| crystal | system | theory | remark | band position (harmonic approximation) [cm-1] |
|---|---|---|---|---|
| α-cristobalite SiO2(101) with 4.9 single silanols per nm² | band of the bend of OH bonded to Si (mixed with the Si-O stretch of OH bonded to Si; motion of the slab's own bonds; one mode per cell) at the reacting site before the step O-SiMe3* + SiH2(NEt2)2 → O-SiH2(NEt2)* + SiMe3(NEt2) (earlier: SiMe3(NMe2) binds at O-H and loses NMe2 as HNMe2), 1.6 nm² cell | rev-vdW-DF2 | such values missed their lab check in r2SCAN+rVV10 | 974 |